Calculated properties

Q: What does a mean-field microkinetic model on RPBE//rev-vdW-DF2 (worse than guessing on published processes) give for two-step (AB) thermal ALD of Ru on single-crystal Ru(10-11), A = RuO4, B = SiH4 (doses: 10 Pa for 2 s then 100 Pa for 10 s, with 5 s purges) (remark: this model missed its lab check; etching, with solid SiO2 favoured; that may be false, as this functional puts deposition too far uphill; etching may be this functional's error)?
A: The net areal density of Ru atoms added per cycle at 300 °C is -0.24 atoms/nm² and the net areal density of Ru atoms added per cycle at 400 °C is -47 atoms/nm².